| compound | space group | case | functional | result |
|---|---|---|---|---|
| SrCaSb4 | P-1 | +0.5% biaxial strain in the (001) plane | r2SCAN | strain energy per atom 0.357 meV/atom; half-trace of the in-plane stress tensor (compression negative) 0.382 GPa |
| Mg3Cd2S2Te3 | R3m, No. 160 | (0001) biaxial strain, ε = -1% | PET-MAD-S 1.6 (machine-learned potential) | strain energy per atom 1.516 meV/atom; half-trace of the in-plane stress tensor (compression negative) -0.809 GPa |
| Al4GaInN3P3 | Cm, No. 8 | ε_[100] = -3%, uniaxial | SevenNet-l3i5 (machine-learned potential) | strain energy per atom 4.491 meV/atom; σ (uniaxial, tension positive) -2.985 GPa |
| In2CaO4 | Cmcm, No. 63 | (100) biaxial strain, ε = +1% | r2SCAN+D4 | strain energy per atom 2.584 meV/atom; half-trace of the in-plane stress tensor (compression negative) 3.260 GPa |
| AlIn3As2Sb2 | P3m1, No. 156 | ε_[0001] = +2%, uniaxial | PBEsol | strain energy per atom 3.274 meV/atom; σ (uniaxial, tension positive) 1.758 GPa |
| Li2TaNbO6 | Amm2 | +1% biaxial strain in the (001) plane, other dimensions held | AM05 | strain energy per atom 1.379 meV/atom; half-trace of the in-plane stress tensor (compression negative) 1.860 GPa |
| Zn3SSe2 | I-4m2, No. 119 | (001) biaxial strain, ε = +1.6% | PET-MAD-S 1.6+D3(BJ) (machine-learned potential) | strain energy per atom 2.776 meV/atom; half-trace of the in-plane stress tensor (compression negative) 1.289 GPa |
| BN | P-6m2, No. 187 | +1.5% [0001] uniaxial strain, lateral dimensions fixed | rVV10 | strain energy per atom 0.202 meV/atom; σ (uniaxial, tension positive) 0.504 GPa |
| ZnHgBe2Se4 | Cm, No. 8 | strained +3.6% in shear between [100] and [010] | MACE-MPA-0 (machine-learned potential) | strain energy per atom 2.038 meV/atom; shear stress τ 0.824 GPa |
| AlGaN2 | Pmn2_1, No. 31 | (001) biaxial strain, ε = -4.5% | PET-OMat-S (machine-learned potential) | strain energy per atom 66.50 meV/atom; half-trace of the in-plane stress tensor (compression negative) -22.69 GPa |
| MgHgSe2 | P-4m2 | +2.4% biaxial strain in the (001) plane | PET-OMat-S (machine-learned potential) | strain energy per atom 4.032 meV/atom; half-trace of the in-plane stress tensor (compression negative) 0.935 GPa |
| SnCoMnTi | F-43m, No. 216 | (001) biaxial strain, ε = +3% | HSE06 | strain energy per atom 29.23 meV/atom; half-trace of the in-plane stress tensor (compression negative) 11.06 GPa |
| HgMgO2 | R-3m, No. 166 | ε_[0001] = +1.2%, uniaxial | r2SCAN | strain energy per atom 2.350 meV/atom; σ (uniaxial, tension positive) 4.865 GPa |
| BiCu2LaO2Se2 | P4mm, No. 99 | (100) biaxial strain, ε = +1.5% | LDA | strain energy per atom 3.705 meV/atom; half-trace of the in-plane stress tensor (compression negative) 2.275 GPa |
| In3Hg3As2PSe3 | Cm, No. 8 | (010) biaxial strain, ε = +4.5% | HSE06 | strain energy per atom 37.78 meV/atom; half-trace of the in-plane stress tensor (compression negative) 4.117 GPa |
| ZrSrSi2O7 | C2, No. 5 | (001) biaxial strain, ε = +2% | r2SCAN+D3(BJ) | strain energy per atom 6.540 meV/atom; half-trace of the in-plane stress tensor (compression negative) 4.092 GPa |